DFT results

Formula	Space group	Case	Functional	Remark	Result
monoclinic HfO2	P21/c	S on O's site, threefold O site, neutral, S relaxed off the site	PBEsol	-	on-site force constant of S along the softest direction 6.9 eV/Å²; middle eigenvalue of the on-site force-constant matrix of S 11.8 eV/Å²; largest eigenvalue of the on-site force-constant matrix of S 30.0 eV/Å²
reaction Rh(acac)(CO)2(g) + 27/2 H2O2(g) → Rh(s) + 7 CO2(g) + 17 H2O(g)	-	acac: acetylacetonate	r2SCAN+rVV10//rev-vdW-DF2	this method missed its lab check, putting depositions too far uphill	electronic contribution to the reaction energy -43.71 eV; ΔG at 200 °C with each gas at 1 bar -49.96 eV; ΔG at 300 °C with each gas at 1 bar -51.19 eV; ΔG at 400 °C with each gas at 1 bar -52.39 eV
gaseous MnO(OH)2	-	name: dihydroxooxomanganese	ωB97M-V//ωB97X-D3(BJ)	a ground state's spin is unsure; spin-contaminated	energy of the optimised cation relative to the vertically ionised molecule -0.30 eV
bare Cu(111) versus amorphous SiO2 with 4.1 OH per nm²	-	initial uptake of AlCl3 after the inhibitor (dimethylamino)trimethylsilane (100 Pa; a layer with a one-molecule gap in each cell wherever it stays), precursor at 10 Pa	transition-state theory on r2SCAN+rVV10 (no better than guessing on published processes)	this method missed its lab check on sticking probabilities; first steps on ideal surfaces, not a film's selectivity; one patch of a glass that a learned potential made; the reference surface relaxed to a lower form; the slab has a lower form; this approach missed its lab check on selectivity; uptake on Cu(111) may be too high; uptake on SiO2 may be too high	log10 of the uptake rate ratio of Cu(111) to SiO2 at 150 °C 0.0
anion fragmentation (YI2(OH)⁻ → YI2 + OH⁻, gas phase)	-	-	ωB97M-V//ωB97X-D3(BJ)	not checked against measurements	0 K dissociation energy 5.19 eV
N adsorbed on Al-terminated RuAl(100)	-	1.4 N atoms/nm², most stable site	r2SCAN+rVV10 on rescaled rev-vdW-DF2 geometries	the same calculation in rev-vdW-DF2 missed its lab check on pure metals	adsorption energy of N relative to gas-phase NH3 − 3/2 H2 (negative = exothermic) 0.30 eV
deprotonation of [Zn(NH3)(H2O)5]²⁺ in water to give [Zn(NH3)(OH)(H2O)4]⁺ and H⁺	-	-	ωB97M-V/SMD//B3LYP-D4 with 12 explicit outer waters	this method missed its lab check; the method's mean absolute error on like measurements is 1.6 log units	dissociation constant (pKa, 25 °C) 8.7; ΔrG° at 25 °C 49.9 kJ mol⁻¹
V_O + 2 F near the a-Al2O3/a-In3GaZn2O8 interface	-	0.6 Å into the amorphous In3GaZn2O8 from interface 2	HISS	one site in one model; not checked against measurements	−ΔE for the capture of 2 free F atoms, with q = 0 before and after capture 10.75 eV
gas-phase DEA reaction BiF3 + e⁻ → BiF2 + F⁻	-	-	CCSD(T)//ωB97X-D3(BJ)	not checked against measurements	reaction threshold energy from thermochemistry at 0 K 1.12 eV
regular Si–Si bond near the Si(001)/SiO2 interface	-	0.2 Å into the amorphous SiO2 from interface 2, total charge 0, reaction: Si-Si + NH3 → Si-NH2 + H-Si	r2SCAN+rVV10	one path at one site in one model; the bonds that change differ from those named; not checked against measurements	relative energy of the initial state (zero: separated neutral site and NH3 gas molecule) -0.43 eV; energy of the transition state with respect to the neutral site plus free NH3 2.48 eV; final-state energy relative to the isolated neutral site and gas-phase NH3 1.68 eV
amorphous In-Ga-Zn oxide (In:Ga:Zn = 1:2:1)	-	O atom (bonded to 1 In, 1 Ga and 1 Zn; 3.54 Å from the defect) at interstitial H (charge +1; as a hydroxyl; nearest metals Zn at 2.5 Å, Zn at 2.5 Å, Zn at 2.5 Å, Ga at 3.2 Å and Ga at 3.2 Å)	HSE06 on r2SCAN geometries	such values missed their lab check; a learned potential made the glass	¹⁷O QCC (C_Q) 5.32 MHz
pair of neutral B and Ar atoms in vacuum	-	lowest electronic state found, relative to the separate atoms	scalar-relativistic r2SCAN	not checked against measurements	potential energy of interaction with the atoms 0.07 Å apart 11571.9 eV; potential energy of interaction with the atoms 0.1 Å apart 6863.1 eV; potential energy of interaction with the atoms 0.125 Å apart 4837.5 eV; potential energy of interaction with the atoms 0.15 Å apart 3593.2 eV; potential energy of interaction with the atoms 0.2 Å apart 2189.3 eV; potential energy of interaction with the atoms 0.25 Å apart 1428.1 eV
isolated Mn adatom on Al(111)	-	-	transition-state theory on r2SCAN+rVV10	this method missed its lab check on barriers; only a scale, as the barrier is under 3 kT	per-path rate constant for hopping in the lowest-barrier direction at 25 °C 5.3e+11 s⁻¹; per-path rate constant for hopping in the lowest-barrier direction at 100 °C 7e+11 s⁻¹; per-path rate constant for hopping in the lowest-barrier direction at 250 °C 9.7e+11 s⁻¹; per-path rate constant for hopping in the lowest-barrier direction at 400 °C 1.2e+12 s⁻¹
GaN (wurtzite), In content 16.7% of cation sites	-	(0001) film at -3% biaxial strain, one quasi-random Ga40In8N48 cell	r2SCAN+rVV10	not checked against measurements	longitudinal acoustic velocity along c (open circuit) 8.05 km/s
elementary step *Al(CH3CH(CH2)CH3)F → *Al(CH3CH(CH2)CH3) + *F on the Al termination of Al3Ti(110)	-	-	harmonic transition-state theory on rev-vdW-DF2	this method missed its lab check on barriers	log10 of the rate constant of the forward reaction in s⁻¹ at 200 °C 7.4; log10 of the rate constant of the forward reaction in s⁻¹ at 300 °C 8.4; log10 of the rate constant of the forward reaction in s⁻¹ at 400 °C 9.1; log10 of the reverse rate coefficient in s⁻¹ per surface site at 300 °C, for unit coverages of the reacting species 12.0
amorphous Si3N4 film surface with NH2 and NH site densities of 4.3 and 4.3 nm⁻², respectively	-	reaction N-[C4H8O]* + Hf(OtBu)4 → N-Hf(OtBu)3* + [C4H8O]OtBu* (Hf(OtBu)4 = tetrakis(tert-butoxo)hafnium) at a full inhibitor layer of butanal (bound by butanal → C4H8O*; 0.9 per nm²), 1.16 nm² cell, gas at 10 Pa	transition-state theory on rev-vdW-DF2//r2SCAN+rVV10	not checked against measurements; a higher saddle may lie on the way; an unconfirmed saddle; crowded by its periodic images; its edge-sharing tetrahedra may be unusually reactive; one patch of a glass that a learned potential made; the product can fall back, so it assumes a further step that takes 1 s; the slab has a lower form; with estimated vibrations	log10(net TOF / s⁻¹) at 150 °C, without competing reactions -25.0; log10(net TOF / s⁻¹) at 250 °C, without competing reactions -23.8; log10(net TOF / s⁻¹) at 350 °C, without competing reactions -23.2
dissociation of SiH2I2* into SiHI2* and H* on the Si-terminated HfSi(210) surface (lattice parameters b < c < a)	-	-	harmonic transition-state theory on optB88-vdW//rev-vdW-DF2	the same calculation in rev-vdW-DF2 missed its lab check on barriers; it probably has a faster way to split	log10 of the rate constant of the forward reaction in s⁻¹ at 200 °C 11.3; log10 of the rate constant of the forward reaction in s⁻¹ at 300 °C 11.6; log10 of the rate constant of the forward reaction in s⁻¹ at 400 °C 11.9; base-10 logarithm of the reactive sticking coefficient at 300 °C 0.0
wurtzite CdSe	-	Zr_Cd defect	HSE06	spin-orbit coupling matters here, and is left out; less sure for a partly filled d or f shell	transition level ε(2+/+) measured from the VBM 1.45 eV; transition level ε(2+/+) measured down from the CBM 0.13 eV
V_O + 2 H near the a-Al2O3/a-InGaZnO4 interface	-	1.5 Å into the amorphous InGaZnO4 from interface 1	TASK	one site in one model; a metastable level in HSE06; the glass itself may hold the carrier; the passivant doesn't stay bonded at the defect; the same calculation in HSE06 missed its lab check	defect level (+3/+2) above EV of a-InGaZnO4 0.01 eV
α-cristobalite SiO2(101) surface with 4.9 single silanol groups per nm²	-	ordered monolayer of the silanetriol C12H25F3O3Si (O-H* + R-Si(OH)3 → O-Si(OH)2R* + H2O, R = 12,12,12-trifluorododecyl)	optB88-vdW on rev-vdW-DF2 geometries	this kind of calculation missed its lab check; the silanes aren't cross-linked	most favorable packing density by energy per molecule (2.45 or 4.9) 4.90 molecules/nm²
Cl adatom on hcp Ru(0001), one per simulation cell	-	101 Å² surface cell	r2SCAN	not checked against measurements	k∥-conserving fraction of electron reflection 0.89; probability of electron reflection into another band 0.18
VC	Fm-3m	neutral Va_C defect, removed C referred to the pure element	r2SCAN	not checked against measurements; run without spin, though r2SCAN would give the crystal moments	E_f -0.55 eV
reaction of aqueous HF with SiH(GeH3)2-H (a cluster model of SiGe) that breaks the Si-H bond	-	3 further explicit waters, etchant at 1 mol/L, associative path	r2SCAN-D4/SMD//B3LYP-D4	this method missed its lab check; in ωB97M-V/SMD it lies below a neighboring minimum, so is no barrier from that side	Gibbs free energy of the first transition state (Si-F bond formation and 2 H transfers) relative to the separated reactants at 25 °C 66.3 kJ mol⁻¹
amorphous-phase InGaZnO4	-	O atom (bonded to 1 In and 3 Zn at 1.94 to 2.20 Å), defect-free, quenched sample 5	HSE06 on r2SCAN geometries	such values missed their lab check; a learned potential made the glass	¹⁷O QCC (C_Q) 3.62 MHz
pair of neutral O and Ba atoms in vacuum	-	lowest electronic state found, head-on collision, by centre-of-mass energy	scalar-relativistic MP2	not checked against measurements	turning-point distance for a collision energy of 1 eV 1.438 Å; turning-point distance for a collision energy of 3 eV 1.394 Å; turning-point distance for a collision energy of 10 eV 1.288 Å; turning-point distance for a collision energy of 30 eV 1.135 Å; turning-point distance for a collision energy of 100 eV 0.926 Å; turning-point distance for a collision energy of 300 eV 0.704 Å
cluster of 6 Sb atoms on Mo(110)	-	lowest form found, unreacted with the surface	r2SCAN+rVV10	this method missed its lab check; a larger cell may hold a lower, longer shape	single-atom removal energy, referenced to an isolated adatom on the surface -0.14 eV
pair of neutral H and Y atoms in vacuum	-	lowest electronic state found, spin-unrestricted	scalar-relativistic ωB97M-V	unlike r2SCAN's	number of spin-up minus spin-down electrons with the atoms 0.05 Å apart 2; number of spin-up minus spin-down electrons with the atoms 0.07 Å apart 2; number of spin-up minus spin-down electrons with the atoms 0.1 Å apart 2; number of spin-up minus spin-down electrons with the atoms 0.125 Å apart 2; number of spin-up minus spin-down electrons with the atoms 0.15 Å apart 2; number of spin-up minus spin-down electrons with the atoms 0.2 Å apart 2
amorphous HfO2 capacitor with TiN(001) electrodes and 5.2 excess O atoms per nm²	-	N atom (bonded to 1 N at 1.34 Å and 3 Ti at 1.95 to 2.03 Å; 2.7 Å from the defect's centre; in the electrode's outer plane) at interstitial O (2.3 Å into the electrode from the electrode's outer plane) in a stack	LAK ΔSCF on r2SCAN geometries	atoms' shifts narrowly missed their lab check; one small model of the interface; the stack has a lower, rebuilt form; includes a wider rearrangement of the stack	nitrogen 1s photoelectron binding energy Eb below the Fermi level, calibrated to one experimental reference line 397.26 eV; N 1s core-level shift relative to the mean binding energy inside the defect-free electrode 0.02 eV
indium gallium oxide (amorphous, 1 In per 1 Ga)	-	Ga atom (bonded to 5 O; 3.54 Å from the defect) at an O vacancy (charge 0; the missing O was bonded to 2 In and 1 Ga; nearest metals In at 1.8 Å, In at 2.3 Å, Ga at 3.0 Å, Ga at 3.1 Å and Ga at 3.3 Å)	r2SCAN	such values missed their lab check; a learned potential made the glass	⁷¹Ga quadrupolar coupling constant C_Q 8.4 MHz; electric-field-gradient (EFG) asymmetry η 0.75
reactant complex (RC) of MoO2Br2 + C6H5OH → MoO(OC6H5)(OH)Br2 (gas phase)	-	singlet; second reactant: a molecular model of a phenolic hydroxyl; surface modeled: an oxidised carbon mask, or a resist	PBE0-D3(BJ)//ωB97X-D3(BJ)	not checked against measurements	enthalpy relative to the separated reactants at 298 K -26.5 kJ mol⁻¹
clean platinum (111) surface	-	reaction Ru(tmm)(CO)3 → Ru(tmm)(CO)2* + CO* (Ru(tmm)(CO)3 = tricarbonyl(trimethylenemethane)ruthenium) at a full inhibitor layer of aniline (bound by aniline → aniline*; 1.8 per nm²), less one molecule per cell,, 1.67 nm² cell	rev-vdW-DF2//r2SCAN+rVV10	not checked against measurements	saddle-point energy relative to the isolated reactants -3.05 eV; barrier height measured from the adsorbed state 0.27 eV; change in transition-state energy due to the inhibitor (inhibited − uninhibited, most favorable site on each) -0.05 eV; ΔE, separated reactants → adsorbed products -3.46 eV
solid Ru(C7H4BrO2)(acac)2 (C7H4BrO2 has SMILES O=c1ccc(Br)ccc1[O-])	-	molecular crystal, space group P21, 2 formula units per primitive cell	r2SCAN+rVV10//rev-vdW-DF2	the same calculation in rev-vdW-DF2 missed its lab check on differences between like compounds	ΔE_sub (static, no vibrations) 173.2 kJ mol⁻¹; estimated sublimation enthalpy ΔH_sub at 298 K (static ΔE_sub − 2RT) 168.2 kJ mol⁻¹